Simulation summary

Crystal, Symmetry, Theory, Result
InSc8Zn2, "C2/m, No. 12", r2SCAN, magnitude of e²qQ/h at the In site 63.4 MHz; highest NQR transition frequency for In 10.5 MHz
Ru2Si2Th, "I4/mmm, No. 139", r2SCAN, magnitude of e²qQ/h at the Ru site 27.3 MHz; highest NQR transition frequency for Ru 8.19 MHz; main component Vzz of the EFG tensor at Si 2.14 ×10²¹ V/m²; silicon electric field gradient (EFG) asymmetry parameter 0.00
CoRuSe2, P-4m2, r2SCAN+rVV10, magnitude of e²qQ/h at the Ru site 8.55 MHz; highest NQR transition frequency for Ru 2.56 MHz; main component Vzz of the EFG tensor at Se -7.55 ×10²¹ V/m²; selenium electric field gradient (EFG) asymmetry parameter 0.12
Bi2Cl3Cs3I6, "P-3m1, No. 164", r2SCAN+rVV10, magnitude of e²qQ/h at the I site 767 MHz; highest NQR transition frequency for I 230 MHz; main component Vzz of the EFG tensor at Cl 10.7 ×10²¹ V/m²; chlorine electric field gradient (EFG) asymmetry parameter 0.03; magnitude of e²qQ/h at the Cl site 21.2 MHz; highest NQR transition frequency for Cl 10.6 MHz
Ge2In3PdSr3, "P-62m, No. 189", r2SCAN, magnitude of e²qQ/h at the In site 184 MHz; highest NQR transition frequency for In 30.5 MHz; main component Vzz of the EFG tensor at Ge -17.3 ×10²¹ V/m²; germanium electric field gradient (EFG) asymmetry parameter 0.00; magnitude of e²qQ/h at the Ge site 81.8 MHz; highest NQR transition frequency for Ge 13.6 MHz
orthorhombic BaS3V, "Cmc2_1, No. 36", r2SCAN, magnitude of e²qQ/h at the V site 11.3 MHz; highest NQR transition frequency for V 2.42 MHz
CuO4PtZn, "Imma, No. 74", r2SCAN+U, magnitude of e²qQ/h at the Zn site 2.19 MHz; highest NQR transition frequency for Zn 0.589 MHz
Ag2Al2Y, "I4/mmm, No. 139", r2SCAN, magnitude of e²qQ/h at the Al site 0.927 MHz; highest NQR transition frequency for Al 0.278 MHz